Calculated properties

- tetragonal Ca3Ag2Ga (P4/mmm): GGA-PBEsol electronic density of states near the Fermi level (within about 0.2 eV) 0.609 states/eV per atom, directionally averaged bare plasma frequency 5.155 eV, in-plane Drude plasma frequency 5.500 eV, ωp ∥ c 4.387 eV, product of resistivity and electron mean free path, averaged over directions 13.02 10⁻¹⁶ Ω m², in-plane ρλ product 11.48 10⁻¹⁶ Ω m²
- monoclinic BaSe3 (C2/m): mBEEF formation enthalpy -1.10 eV atom⁻¹
- rhombohedral LaScPS (R3m): SCAN (remark: doubtful: it includes the strain energy of another functional's geometry) formation enthalpy -2.04 eV atom⁻¹
- Pd2Tl3 (P-3m1): HSE06 softest optical mode frequency at q = 0 (negative if unstable) 58.98 cm-1
- monoclinic ScHfZr3 (Cm), (001) plane strained biaxially by +0.8%: r²SCAN mean atomic volume 23.4 Å^3/atom
- rhombohedral AgInTe2 (R3m): r²SCAN cell length a 4.619 Å, lattice parameter c 22.27 Å, density ρ 5.786 g/cc, ⟨dNN⟩ 2.774 Å [observed: AgInTe2 (chalcopyrite, I-42d): density = 6.05 g/cm³ (298 K)]
- BaSrW2O8 (I-4): PET-OMAD-S (machine-learned potential) shear modulus (VRH average) 27.08 GPa, Hill-averaged Young's modulus 71.25 GPa, highest Γ-point phonon frequency of the simulation cell 910.4 cm-1, excess enthalpy over a mechanical mixture of I41/a BaWO4 and I41/a SrWO4 8.919 meV per atom, νH 0.316, polycrystalline longitudinal sound velocity 3.952 km s⁻¹
- rhombohedral CdInPTe (R3m): SCAN+rVV10 mean atomic volume 29.5 Å^3/atom
- trigonal Na6OTe2 (P-3m1): HSE06 mean atomic volume 23.3 Å^3/atom
- orthorhombic Ti4C3 (Cmmm): HSE06 (remark: doubtful: it includes the strain energy of another functional's geometry) formation enthalpy -0.95 eV atom⁻¹
- Hf2ZrCuN (P4/mmm): GGA-PBEsol computed Eg 0.00 eV
- cubic ZrRuTe (F-43m): SCAN+rVV10 mean atomic volume 20.3 Å^3/atom
- orthorhombic Sc2Se3 (Immm), +1% [010] uniaxial strain: r²SCAN mean atomic volume 24.7 Å^3/atom
- cubic ZrNbMoCu (F-43m): SCAN computed Eg 0.00 eV
- trigonal LaMnNbO6 (P312): HSE06 softest optical mode frequency at q = 0 (negative if unstable) 85.41 cm-1
- tetragonal ordered Ga0.75Al0.25N (I-42m), +2.4% equibiaxial strain in (001), other strain components zero: DD-RSH-CAM computed Eg 3.59 eV [observed: Ga0.75Al0.25N (alloy): optical gap = 4.2 eV (film, nanostructure, 10 K, approximate absorption edge, waveguide layer in GaN quantum dot heterostructure, photoluminescence excitation)]
- rhombohedral BaSb2Te4 (R-3m): rVV10 incompressibility 34 GPa
- trigonal WTaS3Se (P3m1): LDA formation enthalpy -0.87 eV atom⁻¹
- monoclinic MoW2Mn6Pt3 (C2/m): PBEsol+DMFT largest long-lived d-shell local moment in the paramagnetic state 1.099 μ_B, maximum equal-time d-shell moment 2.279 μ_B, quasiparticle mass enhancement 2.334
- Mg2La3Ag (P4/mmm): WC electronic density of states near the Fermi level (within about 0.2 eV) 1.097 states/eV per atom
- rhombohedral RbIrS2 (R-3m): GGA-PBEsol electron band mass 0.35 m_0
- SiGeSb (P-3m1): HSE12s+SOC electronic density of states near the Fermi level (within about 0.2 eV) 0.027 states/eV per atom
- triclinic ScPOTeSe2 (P1): r²SCAN mean atomic volume 26.4 Å^3/atom
- tetragonal Mo5CuAl2 (P-4m2): GGA-PBEsol softest optical mode frequency at q = 0 (negative if unstable) 94.65 cm-1, basal-plane ρe-ph at room temperature 112.6 μΩ cm, phonon contribution to the c-axis resistivity at room temperature 110.2 μΩ cm, electron-phonon interaction constant lambda 0.905, electronic mean free path ℓ at room temperature 1.584 nm
- HfPt2Se6 (P-3m1), at 8 GPa: rVV10 mean atomic volume 20.6 Å^3/atom
- Sn3Si5 (R3m): MACE-MPA-0 (machine-learned potential) formation enthalpy 0.15 eV atom⁻¹
- tetragonal AlSc2Hf (P4/mmm): r²SCAN density ρ 5.743 g/cc, ⟨dNN⟩ 3.019 Å, cell length a 3.230 Å, lattice parameter c 8.189 Å, mean distance d_avg of the 12 nearest atoms from the Al site 3.056 Å
- orthorhombic Ir2PdLi3 (Cmmm), at the lattice parameters of Ir2PdZn3: SevenNet-0 (machine-learned potential) (remark: without LO-TO splitting) highest-frequency Γ mode without LO–TO splitting 446 cm-1
- cubic MgNiAgIn (F-43m): MACE-MPA-0 (machine-learned potential) formation enthalpy -0.13 eV atom⁻¹
- orthorhombic GeSi5 (Imm2): evGW0@PBEsol computed Eg 1.01 eV
- orthorhombic Ta3V2 (Fmmm): LDA mean atomic volume 15.4 Å^3/atom
- cubic SrSn3Se4 (Pm-3m): MS0 formation enthalpy -0.80 eV atom⁻¹